La₂Fe₂O₃S₂ [I4/mmm, tetragonal] by r2SCAN → mean on site force constant (La) 186 N/m, mean on site force constant (Fe) 100 N/m, mean on site force constant (O) 143 N/m, mean on site force constant (S) 87 N/m
TlH₂PO₄ [P2₁/c, monoclinic], holes by HSE06 with spin–orbit coupling → Seebeck coefficient at 600 K (doping 1e+18 per cm³) 726 μV/K, Seebeck coefficient at 600 K (doping 1e+19 per cm³) 528 μV/K, Seebeck coefficient at 600 K (doping 1e+20 per cm³) 332 μV/K, Seebeck coefficient at 600 K (doping 1e+21 per cm³) 152 μV/K